Task: estimate the hybrid DFT (HSE06) result for the (001) surface of orthorhombic Ti2HfSb (space group Cmcm) (film 7.8 angstroms in thickness).
Answer: work function φ 4.01 eV

Q: What does r2SCAN+SOC give for TaW2Mo (space group Immm)?
A: The density of states within about 0.4 eV of the Fermi energy is 0.402 states/eV per atom.

Q: What does SevenNet-0 (machine-learned potential) give for Pb on the In site (4-fold site) in tetragonal SnIn2CuAu2 (space group P-4m2) (1/8 substitution)?
A: The substitution energy E_sub is 0.42 eV.

Task: estimate the DFT (r2SCAN) result for Hf on the Mo site (site 1 of 2) in beta-magnesium molybdate (1/4 substitution) (remark: doubtful: it includes the strain energy of another functional's geometry).
Answer: substitution energy E_sub 1.62 eV